First-principles data

Pb₂BaF₅I [No. 129], (100) surface plane, 6.0 Å film by r2SCAN meta-GGA => CBM depth below vacuum 3.09 eV
KNaPH [P3m1], (11-20) surface, 9.9 Å film by TM => CBM depth below vacuum 2.25 eV
RhNaRb₂Cl₆ [No. 164], (10-10) surface plane, 12.0 Å film by mBEEF => CBM depth below vacuum 3.39 eV
PbTe₂ [No. 205], (001) surface plane, 15.3 Å film by HSEsol => CBM depth below vacuum 3.66 eV
Sb₄Te₃ [No. 166], (11-20) surface plane, 8.6 Å film by BEEF-vdW => CBM depth below vacuum 4.52 eV
BiVO4 [C2], (100) surface, 12.6 Å film by GGA-PBEsol => CBM depth below vacuum 5.16 eV
TiRbSe₂, (001) thin film, about 8 Å thick (on the ordered crystal's own axes), with S for the outermost Se by GGA-PBEsol => CBM depth below vacuum 3.49 eV
Cd₂MgSe₂Te [No. 156], (11-20) surface plane, 8.7 Å film by rMS-RPBEl => CBM depth below vacuum 3.61 eV